Computed values

crystal & space group & theory & result \\
\hline
MgIrPdAl & F-43m & PBE & atomic volume 15 Å³ per atom \\
RbCuCoF7 & P2_1 & r2SCAN+U & density 4.18 g/cm³; energy above the convex hull of competing phases 7 meV/atom \\
β-MgSO4 & - & evGW0 from r2SCAN & minimum vertical QP gap in eigenvalue-only self-consistent GW with fixed W (evGW0) 10.18 eV \\
Mn2V3O8 & R-3 & r2SCAN+U & theoretical smallest direct band-gap energy Eg,dir 1.05 eV \\